Calculated properties

## LaIr4B4 (space group P42/n, No. 86), point defect Al_B, substituted fraction x = 1/16
DFT (PBEsol) results
energy of substitution: 0.72 eV

## TiAl2 (space group I41/amd), V substituting for Ti, 1 in 8
r2SCAN+SOC results
remark: doubtful: it includes the strain energy of another functional's geometry
energy of substitution: 0.76 eV

## KHgC2N2I (space group Cmcm, No. 63), point defect Sr_K, substituted fraction x = 1/6
DFT (PBEsol) results
remark: doubtful
energy of substitution: -0.55 eV

## Cd4HgSe2Te3 (space group Cm, No. 8), point defect Bi_Te (site 2 of 3), substituted fraction x = 1/9
r2SCAN meta-GGA results
energy of substitution: 1.43 eV

## CaCuO2 (space group P4/mmm), Ge substituting for Cu, 1 in 8
optB88-vdW results
remark: doubtful: it includes the strain energy of another functional's geometry
energy of substitution: -0.84 eV

## Mn5NiS8 (space group I-4m2, No. 119), point defect Cu_Mn (4-fold site), substituted fraction x = 1/10
optPBE-vdW results
remark: doubtful: it includes the strain energy of another functional's geometry
energy of substitution: 0.14 eV

## AuAg2In (space group I-4m2), Hg substituting for In, 1 in 8
DFT (PBEsol) results
energy of substitution: 0.32 eV

## Ti2HfCN2 (space group P-3m1, No. 164), point defect S_N (site 3 of 3), substituted fraction x = 1/16
HSE06 hybrid DFT results
energy of substitution: 3.24 eV

## chalcopyrite ZnSnAs2 (space group I-42d), Ga substituting for Zn, 1 in 8
PET-OMat-S (machine-learned potential) results
energy of substitution: 0.07 eV

## LaMn7O12 (space group Im-3), Ge substituting for Mn (4-fold site), 1 in 14
r2SCAN meta-GGA results
energy of substitution: 2.41 eV

## 2H epsilon-gallium selenide, point defect B_Se (site 1 of 2), substituted fraction x = 1/16
HSE06+D3(BJ) results
remark: doubtful: it includes the strain energy of another functional's geometry
energy of substitution: 4.68 eV

## NbS (niobium monosulfide) (space group P-3m1, No. 164), point defect Ti_Nb, substituted fraction x = 1/18
HSE06 hybrid DFT results
energy of substitution: -1.05 eV

## corundum-type indium oxide, point defect Cu_In, substituted fraction x = 1/12
HSE06 hybrid DFT results
energy of substitution: 3.97 eV

## Y2VPO8 (space group I-4m2, No. 119), point defect Ge_P, substituted fraction x = 1/4
TM results
remark: doubtful: it includes the strain energy of another functional's geometry
energy of substitution: 4.96 eV

## CdB2GeO6 (space group R-3, No. 148), point defect Sb_Cd, substituted fraction x = 1/4
r2SCAN meta-GGA results
remark: doubtful
energy of substitution: 4.15 eV

## SnGe2Si5 (space group P3m1), Co substituting for Si (site 4 of 10), 1 in 30
TM results
remark: doubtful: it includes the strain energy of another functional's geometry
energy of substitution: 1.66 eV